Calculated properties

formula & symmetry & method & remark & E_mix (ref. Al4N3P and Ga4N3P, both Pm) [meV per atom] \\
\hline
Al2Ga2N3P & Pm, no. 6 & DFT-LDA & doubtful: it includes the strain energy of another functional's geometry & 3.126 \\